formula; symmetry; case; theory; remark; result; measured
bcc elemental iron; -; (111) surface, t_film = 10.5 Å; AM05; -; "density of states within about 0.2 eV of the Fermi level 1.185 states/eV per atom; spin polarisation near the Fermi level 18.77 %; largest spin moment on one atom 2.888 μB"; -
TiTaSi2; P-6m2; -; DFT-PBEsol; -; "density of states within about 0.2 eV of the Fermi level 0.417 states/eV per atom; mean Fermi velocity 6.620 10⁵ m/s"; -
CoNiGe2Si2; R3m; (11-20) surface, t_film = 5.8 Å; DFT (r2SCAN); -; density of states within about 0.2 eV of the Fermi level 0.608 states/eV per atom; -
Fe2O3; R-3c; -; WC; -; "density of states within about 0.2 eV of the Fermi level 0.791 states/eV per atom; spin polarisation near the Fermi level -96.62 %; largest spin moment on one atom 0.934 μB"; Fe2O3 (α, corundum, R-3c): ordered moment = 5 μB (for Fe)
HfZr2N3; P-3m1; (10-10) surface, t_film = 5.5 Å; vdW-DF-C09; -; density of states within about 0.2 eV of the Fermi level 0.507 states/eV per atom; -
CrB-type NbB; Cmcm; (001) surface, 7.9 Å film; DFT-PBE; doubtful; density of states within about 0.2 eV of the Fermi level 0.295 states/eV per atom; -
rhombohedral elemental antimony; -; (0001) surface, t_film = 7.4 Å; DFT (LDA); doubtful; density of states within about 0.2 eV of the Fermi level 0.092 states/eV per atom; -
Zn2Al5; C2/m; (100) surface, t_film = 4.7 Å; DFT-PBE; -; density of states within about 0.2 eV of the Fermi level 0.427 states/eV per atom; -
beta-Sn-type indium monoantimonide; -; (100) surface, t_film = 14.5 Å; DFT-PBEsol; -; density of states within about 0.2 eV of the Fermi level 0.473 states/eV per atom; -
yttrium monoantimonide; -; (001)-cut slab, slab thickness of about 12 Å; DFT-PBEsol; -; density of states within about 0.2 eV of the Fermi level 0.150 states/eV per atom; -
Sn2GeSi; C2/m; -; DFT (r2SCAN); doubtful; density of states within about 0.2 eV of the Fermi level 0.042 states/eV per atom; -
NbMoAs2; P-6m2; (11-20) surface, t_film = 9.5 Å; DFT-PBEsol; -; density of states within about 0.2 eV of the Fermi level 0.750 states/eV per atom; -